According to r²SCAN+rVV10 with HSE06 band edges, a B3 BeTe(110)/monoclinic Ga₂O₃(100) junction has a VBO (film − the substrate) of 3.55 eV and a CBO (film − the substrate) of 1.76 eV.

According to r²SCAN+rVV10 with HSE06 band edges, a hexagonal CdS(11-20)/cubic YN(100) junction has a VBO (film − the substrate) of -0.833 eV and a CBO (film − the substrate) of 0.294 eV.

At the r²SCAN+rVV10 with HSE06 band edges level, P42/mnm TiO2(100) on Pnma MgB4(101) shows a VBO (film − the substrate) of -3.24 eV and a CBO (film − the substrate) of -0.538 eV.

At the r²SCAN+rVV10 with HSE06 band edges level, an orthorhombic K₂S₃(100)/cubic InP(110) junction shows a VBO (film − the substrate) of -0.322 eV and a CBO (film − the substrate) of 0.664 eV.

At the r²SCAN+rVV10 with HSE06 band edges level, a pyrochlore Lu₂Sn₂O₇(110)/tetragonal BaTiO₃(110) junction shows a VBO (film − the substrate) of -1.12 eV and a CBO (film − the substrate) of 0.0466 eV.

According to r²SCAN+rVV10 with HSE06 band edges, a tetragonal InGaAs₂(100) [zincblende (110)]/tetragonal InGaP₂(100) [zincblende (110)] junction has a VBO (film − the substrate) of 0.556 eV and a CBO (film − the substrate) of -0.665 eV.

According to r²SCAN+rVV10 with HSE06 band edges, P-4m2 InGaAs2(112) [zincblende (110)] on P63/mmc WSe2(0001) has a VBO (film − the substrate) of 0.152 eV and a CBO (film − the substrate) of -0.705 eV.

According to r²SCAN+rVV10 with HSE06 band edges, F-43m CdS(110) on Pnma SrHfO3(001) has a VBO (film − the substrate) of 1.28 eV and a CBO (film − the substrate) of -2.35 eV.